Compound & Symmetry & Method & Result & lab value \\
\hline
Sn$_4$ZnRu & I4/mcm & DFT-r2SCAN & DOS at the Fermi level 0.24 per eV per atom & - \\
C$_{16}$H$_{16}$N$_4$OS & P$\bar{1}$ & r2SCAN+rVV10 shifted to the HSE06 gap & direct absorption edge (α = 1 μm⁻¹) 3.30 eV; theoretical optical absorption onset relative to E$_g$ 0.12 eV; direct absorption edge (α = 10 μm⁻¹) 3.35 eV; 589 nm absorption coefficient due to k-conserving transitions 0.00 per μm; limiting efficiency of a 0.5-micrometre-thick solar cell based on the direct absorption spectrum 2.3 % & - \\
SrGdAgSe2S & Cmcm & r2SCAN+rVV10 & hole effective mass along the a axis 0.64 mₑ; effective mass of holes in the b direction 0.95 mₑ; hole eff. mass (c direction) 1.3 mₑ & - \\
BaVSi2O7 & I4/m & r2SCAN+U shifted to the HSE06 gap & ordinary index n$_o$ at 589 nm (E ⊥ c) 1.73; refractive index n$_c$ at 589 nm 1.85 & BaVSi2O7 (suzukiite): refractive index = 1.739 (at 589 nm, single value) \\